Within DFT-HSE06, interstitial H in InGa2As3 (Cc) (remark: further charges may be stable) is found to have a transition level (+1/-1) above E_v of 0.92 eV and a transition level (+1/-1) below E_c of 0.08 eV.
Within r2SCAN+rVV10, a (010)-oriented surface of Ba3Mg2As4 (C2/m) (Ba3Mg2As4 termination above Ba3Mg2As4) is found to have a half the trace of the surface stress tensor (tensile positive) of 0.2 N/m.
Within DFT-r2SCAN, a (1-10)-oriented surface of Na2ZrGe2O7 (P-1) (O termination above O, from the bulk band edges) is found to have an electron affinity of 1.89 eV.
A (103)-oriented surface of MnCo2Al3 (P4/mmm) (MnCo2Al3 termination above MnCo2Al3) was studied in DFT-r2SCAN, where its out-of-plane displacement of outer cobalt atoms (positive away from the slab centre) equals -0.05 Å and its out-of-plane displacement of outer manganese atoms (positive away from the slab centre) equals 0.10 Å.
The (010) surface of Ba4P2O (Cmce) (ending in Ba over P, from the bulk band edges) was studied in r2SCAN+rVV10, where its electron affinity equals 1.98 eV.
Within DFT-HSE06, interstitial oxygen in HfZrO4 (P-1) is found to have a double donor level (+2/+1) above E_v of 0.94 eV, a double donor level (+2/+1) below E_c of 4.49 eV, a donor level (+1/0) above E_v of 0.94 eV, a donor ionization energy (+1/0) of 4.49 eV, a transition level (0/-2) above E_v of 2.51 eV and a transition level (0/-2) below E_c of 2.92 eV.
Within r2SCAN with HSE06 band edges, a magnesium antisite on the zinc site in MgZnS2 (Pmc21) (growth conditions most conducive to defect formation) is found to have an E_form (E_F at midgap) of 0.01 eV.
A (001)-oriented surface of NbCoB2 (Pnma) (B termination above Nb) was studied in DFT-r2SCAN, where its sphere-integrated magnetisation of the outermost cobalt atoms equals 1.56 Bohr magnetons.
A selenium vacancy in In2Se2S (I41md) was studied in r2SCAN+rVV10 with HSE06 band edges, where its transition level (+2/0) above E_v equals 0.69 eV, its transition level (+2/0) below E_c equals 1.66 eV, its acceptor ionization energy (0/-1) equals 1.99 eV, its acceptor level (0/-1) below E_c equals 0.36 eV, its double acceptor level (-1/-2) above E_v equals 2.08 eV and its double acceptor level (-1/-2) below E_c equals 0.27 eV.
Within DFT-r2SCAN, a (103)-oriented surface of SrRh5As2 (Immm) (As termination above 2 Rh) is found to have an E_surf of 1.31 J m⁻².
A (100)-oriented surface of LiMn2O4 (C2/m) (Li termination above 2 O, from the bulk band edges) was studied in r2SCAN+U, where its electron affinity equals 3.99 eV.
The (110) surface of CaLaZn3 (Cmcm) (ending in La over Ca) was studied in DFT-r2SCAN, where its out-of-plane displacement of outer lanthanum atoms (positive away from the slab centre) equals -0.27 Å.